Computed values

RPBE predicts that Co_5 adsorbed on O-for-N substituted TiN(111) (the next N layer fully replaced by O) (lowest form found, unreacted with the surface) (remark: the same calculation in r2SCAN+rVV10 missed its lab check; rests on an intact structure that is metastable against reacting with the surface; an idealized termination) has an energy to split into adsorbed clusters of 3 and 2 atoms of 1.83 eV.
r2SCAN+rVV10 gives Al0.75Sc0.25N (wurtzite), Ga content 8.33% of cation sites ((0001) film at -3% biaxial strain, one quasi-random Al32Sc12Ga4N48 cell) (remark: this method missed its lab check) an electromechanical coupling kt² of 5.0 %.
harmonic transition-state theory on optB88-vdW//rev-vdW-DF2 predicts that the reaction Mo(N(CH3)2)* + O* → Mo(CH3NCH2)* + OH* on Mo(321) (remark: the same calculation in rev-vdW-DF2 missed its lab check on barriers) has a log10 of the forward rate constant in s⁻¹ (200 °C, per site at unit coverages) of -0.1, a log10 of the forward rate constant in s⁻¹ (300 °C, per site at unit coverages) of 2.0, a log10 of the forward rate constant in s⁻¹ (400 °C, per site at unit coverages) of 3.5 and a log10 of the backward rate constant in s⁻¹ (300 °C, per site at unit coverages) of 2.8.
HSE06 predicts that the point defect Al(N) in AlN (charge +1, spin 3/2, about C3v symmetry, nucleus: Al with 4 N at 1.87 to 1.90 Å, 4.91 Å from the atom with the most spin, mean of 6 alike) (remark: the isotropic part lacks core polarization) has an isotropic ²⁷Al hyperfine coupling a of 4.00 MHz and an axial ²⁷Al hyperfine coupling b (A∥ = a + 2b) of 0.54 MHz.